We ran r2SCAN meta-GGA on Sr4Ag2Zn in R-3m and found that its Sr 4d projected DOS at the Fermi level (states/eV per Sr atom) is 0.92, its Ag 4d projected DOS at the Fermi level (states/eV per Ag atom) is 0.032 and its Zn 3d projected DOS at the Fermi level (states/eV per Zn atom) is 0.006. We ran r2SCAN meta-GGA on Au1 C1 Sc3 in Pm-3m and found that its Sc 3d projected DOS at the Fermi level (states/eV per Sc atom) is 0.62, its Au 5d projected DOS at the Fermi level (states/eV per Au atom) is 0.086 and its C 2p projected DOS at the Fermi level (states/eV per C atom) is 0.062. When Cu1 S2 in Pnnm is calculated with r2SCAN meta-GGA, the Cu 3d projected DOS at the Fermi level (states/eV per Cu atom) is 0.38 and the S 3p projected DOS at the Fermi level (states/eV per S atom) is 0.41. We ran r2SCAN meta-GGA on Ag3 Cs4 F10 in I4/mmm and found that its Ag 4d projected DOS at the Fermi level (states/eV per Ag atom) is 0.72 and its F 2p projected DOS at the Fermi level (states/eV per F atom) is 0.17. We ran r2SCAN+rVV10 on As1 Ba3 Pt1 in P2_1/c and found that its Ba 5d projected DOS at the Fermi level (states/eV per Ba atom) is 0.45, its Pt 5d projected DOS at the Fermi level (states/eV per Pt atom) is 0.064, its As 4s projected DOS at the Fermi level (states/eV per As atom) is 0.013 and its As 4p projected DOS at the Fermi level (states/eV per As atom) is 0.21. We ran r2SCAN meta-GGA on Ca5 In4 Zn1 in P4/mmm and found that its Ca 3d projected DOS at the Fermi level (states/eV per Ca atom) is 0.38, its Zn 3d projected DOS at the Fermi level (states/eV per Zn atom) is 0.005, its In 5s projected DOS at the Fermi level (states/eV per In atom) is 0.043 and its In 5p projected DOS at the Fermi level (states/eV per In atom) is 0.51. When Fe1 Sn3 Y1 in Amm2 is calculated with r2SCAN meta-GGA, the Y 4d projected DOS at the Fermi level (states/eV per Y atom) is 0.37, the Fe 3d projected DOS at the Fermi level (states/eV per Fe atom) is 0.62, the Sn 5s projected DOS at the Fermi level (states/eV per Sn atom) is 0.040 and the Sn 5p projected DOS at the Fermi level (states/eV per Sn atom) is 0.30. When Ir1 La2 Si3 in Fmmm is calculated with r2SCAN meta-GGA, the La 5d projected DOS at the Fermi level (states/eV per La atom) is 0.41, the La 4f projected DOS at the Fermi level (states/eV per La atom) is 0.040, the Ir 5d projected DOS at the Fermi level (states/eV per Ir atom) is 0.22 and the Si 3p projected DOS at the Fermi level (states/eV per Si atom) is 0.17. When In12 Ir6 Sr1 in R-3m is calculated with r2SCAN meta-GGA, the Sr 4d projected DOS at the Fermi level (states/eV per Sr atom) is 0.26, the Ir 5d projected DOS at the Fermi level (states/eV per Ir atom) is 0.37, the In 5s projected DOS at the Fermi level (states/eV per In atom) is 0.048 and the In 5p projected DOS at the Fermi level (states/eV per In atom) is 0.26. We ran r2SCAN+rVV10 on Se3 Ta1 in P2_1/m and found that its Ta 5d projected DOS at the Fermi level (states/eV per Ta atom) is 0.41 and its Se 4p projected DOS at the Fermi level (states/eV per Se atom) is 0.15. When As2 La1 Zn1 in P4/nmm is calculated with r2SCAN meta-GGA, the La 5d projected DOS at the Fermi level (states/eV per La atom) is 0.52, the La 4f projected DOS at the Fermi level (states/eV per La atom) is 0.12, the Zn 3d projected DOS at the Fermi level (states/eV per Zn atom) is 0.006, the As 4s projected DOS at the Fermi level (states/eV per As atom) is 0.017 and the As 4p projected DOS at the Fermi level (states/eV per As atom) is 0.14. We ran r2SCAN meta-GGA on Mg2Pd5Te in Pbam and found that its Pd 4d projected DOS at the Fermi level (states/eV per Pd atom) is 0.33, its Te 5s projected DOS at the Fermi level (states/eV per Te atom) is 0.10 and its Te 5p projected DOS at the Fermi level (states/eV per Te atom) is 0.53. When Ag5 P1 Se4 Te2 in Amm2 is calculated with r2SCAN+rVV10, the Ag 4d projected DOS at the Fermi level (states/eV per Ag atom) is 0.057, the P 3p projected DOS at the Fermi level (states/eV per P atom) is 0.020, the Te 5s projected DOS at the Fermi level (states/eV per Te atom) is 0.025, the Te 5p projected DOS at the Fermi level (states/eV per Te atom) is 0.58 and the Se 4p projected DOS at the Fermi level (states/eV per Se atom) is 0.079. We ran r2SCAN meta-GGA on Hf1 Rh6 Zr1 in P4/mmm and found that its Hf 5d projected DOS at the Fermi level (states/eV per Hf atom) is 0.52, its Zr 4d projected DOS at the Fermi level (states/eV per Zr atom) is 0.58 and its Rh 4d projected DOS at the Fermi level (states/eV per Rh atom) is 0.64. When Pd1 Sn2 Yb1 in Cmcm is calculated with r2SCAN meta-GGA, the Yb 5d projected DOS at the Fermi level (states/eV per Yb atom) is 0.32, the Yb 4f projected DOS at the Fermi level (states/eV per Yb atom) is 0.79, the Pd 4d projected DOS at the Fermi level (states/eV per Pd atom) is 0.17, the Sn 5s projected DOS at the Fermi level (states/eV per Sn atom) is 0.059 and the Sn 5p projected DOS at the Fermi level (states/eV per Sn atom) is 0.25. When SrRh2SiP in I4mm is calculated with r2SCAN meta-GGA, the Sr 4d projected DOS at the Fermi level (states/eV per Sr atom) is 0.37, the Rh 4d projected DOS at the Fermi level (states/eV per Rh atom) is 0.62, the Si 3p projected DOS at the Fermi level (states/eV per Si atom) is 0.21 and the P 3p projected DOS at the Fermi level (states/eV per P atom) is 0.41. When Mg2Pd4AuTe in R-3m is calculated with r2SCAN meta-GGA, the Pd 4d projected DOS at the Fermi level (states/eV per Pd atom) is 0.19, the Au 5d projected DOS at the Fermi level (states/eV per Au atom) is 0.057, the Te 5s projected DOS at the Fermi level (states/eV per Te atom) is 0.060 and the Te 5p projected DOS at the Fermi level (states/eV per Te atom) is 0.35. We ran r2SCAN meta-GGA on Co5 Ga4 Mn1 in P4/mmm and found that its Mn 3d projected DOS at the Fermi level (states/eV per Mn atom) is 0.32, its Co 3d projected DOS at the Fermi level (states/eV per Co atom) is 0.47, its Ga 4s projected DOS at the Fermi level (states/eV per Ga atom) is 0.009 and its Ga 4p projected DOS at the Fermi level (states/eV per Ga atom) is 0.12. When BiSn4Se5 in I4 is calculated with r2SCAN+rVV10, the Bi 6s projected DOS at the Fermi level (states/eV per Bi atom) is 0.010, the Bi 6p projected DOS at the Fermi level (states/eV per Bi atom) is 0.77, the Sn 5s projected DOS at the Fermi level (states/eV per Sn atom) is 0.021, the Sn 5p projected DOS at the Fermi level (states/eV per Sn atom) is 0.33 and the Se 4p projected DOS at the Fermi level (states/eV per Se atom) is 0.071. When Fe1 Rh9 Zn2 in P4/mmm is calculated with r2SCAN meta-GGA, the Fe 3d projected DOS at the Fermi level (states/eV per Fe atom) is 0.47, the Rh 4d projected DOS at the Fermi level (states/eV per Rh atom) is 1.13 and the Zn 3d projected DOS at the Fermi level (states/eV per Zn atom) is 0.026. When Er4 Ge4 In1 Ni2 in C2/m is calculated with r2SCAN meta-GGA, the Er 5d projected DOS at the Fermi level (states/eV per Er atom) is 0.33, the Ni 3d projected DOS at the Fermi level (states/eV per Ni atom) is 0.38, the In 5s projected DOS at the Fermi level (states/eV per In atom) is 0.013, the In 5p projected DOS at the Fermi level (states/eV per In atom) is 0.15, the Ge 4s projected DOS at the Fermi level (states/eV per Ge atom) is 0.012 and the Ge 4p projected DOS at the Fermi level (states/eV per Ge atom) is 0.16. We ran r2SCAN meta-GGA on Au2 Bi1 Y5 in I4/mcm and found that its Y 4d projected DOS at the Fermi level (states/eV per Y atom) is 1.01, its Au 5d projected DOS at the Fermi level (states/eV per Au atom) is 0.076, its Bi 6s projected DOS at the Fermi level (states/eV per Bi atom) is 0.015 and its Bi 6p projected DOS at the Fermi level (states/eV per Bi atom) is 0.19. We ran r2SCAN meta-GGA on Ga1 Mg1 Pd1 Sc1 in F-43m and found that its Sc 3d projected DOS at the Fermi level (states/eV per Sc atom) is 0.93, its Pd 4d projected DOS at the Fermi level (states/eV per Pd atom) is 0.28, its Ga 4s projected DOS at the Fermi level (states/eV per Ga atom) is 0.031 and its Ga 4p projected DOS at the Fermi level (states/eV per Ga atom) is 0.49. When Ca3 Pt1 in Cmcm is calculated with r2SCAN+rVV10, the Ca 3d projected DOS at the Fermi level (states/eV per Ca atom) is 0.32 and the Pt 5d projected DOS at the Fermi level (states/eV per Pt atom) is 0.066. We ran r2SCAN meta-GGA on Cu4 Fe1 Pd15 in P4/mmm and found that its Fe 3d projected DOS at the Fermi level (states/eV per Fe atom) is 0.71, its Pd 4d projected DOS at the Fermi level (states/eV per Pd atom) is 1.07 and its Cu 3d projected DOS at the Fermi level (states/eV per Cu atom) is 0.17. When Ga1 Zr3 in I4/mmm is calculated with r2SCAN meta-GGA, the Zr 4d projected DOS at the Fermi level (states/eV per Zr atom) is 0.85, the Ga 4s projected DOS at the Fermi level (states/eV per Ga atom) is 0.045 and the Ga 4p projected DOS at the Fermi level (states/eV per Ga atom) is 0.38. We ran r2SCAN meta-GGA on Ag3 In1 Sr1 in Cm and found that its Sr 4d projected DOS at the Fermi level (states/eV per Sr atom) is 0.42, its Ag 4d projected DOS at the Fermi level (states/eV per Ag atom) is 0.035, its In 5s projected DOS at the Fermi level (states/eV per In atom) is 0.069 and its In 5p projected DOS at the Fermi level (states/eV per In atom) is 0.70. We ran r2SCAN meta-GGA on Cu2 Te3 V1 in C2/m and found that its Cu 3d projected DOS at the Fermi level (states/eV per Cu atom) is 0.14, its V 3d projected DOS at the Fermi level (states/eV per V atom) is 0.45, its Te 5s projected DOS at the Fermi level (states/eV per Te atom) is 0.007 and its Te 5p projected DOS at the Fermi level (states/eV per Te atom) is 0.31. We ran r2SCAN meta-GGA on Ca3Ir2Ge4 in C2/m and found that its Ca 3d projected DOS at the Fermi level (states/eV per Ca atom) is 0.36, its Ir 5d projected DOS at the Fermi level (states/eV per Ir atom) is 0.52, its Ge 4s projected DOS at the Fermi level (states/eV per Ge atom) is 0.035 and its Ge 4p projected DOS at the Fermi level (states/eV per Ge atom) is 0.36. When Mg2Pd3As2 in C2/m is calculated with r2SCAN meta-GGA, the Pd 4d projected DOS at the Fermi level (states/eV per Pd atom) is 0.25, the As 4s projected DOS at the Fermi level (states/eV per As atom) is 0.040 and the As 4p projected DOS at the Fermi level (states/eV per As atom) is 0.55. We ran r2SCAN meta-GGA on Sc3HfRu4 in R-3m and found that its Sc 3d projected DOS at the Fermi level (states/eV per Sc atom) is 0.45, its Hf 5d projected DOS at the Fermi level (states/eV per Hf atom) is 0.47 and its Ru 4d projected DOS at the Fermi level (states/eV per Ru atom) is 0.50. When In3Se4 in C2/m is calculated with r2SCAN+rVV10, the In 5s projected DOS at the Fermi level (states/eV per In atom) is 0.16, the In 5p projected DOS at the Fermi level (states/eV per In atom) is 0.046 and the Se 4p projected DOS at the Fermi level (states/eV per Se atom) is 0.11.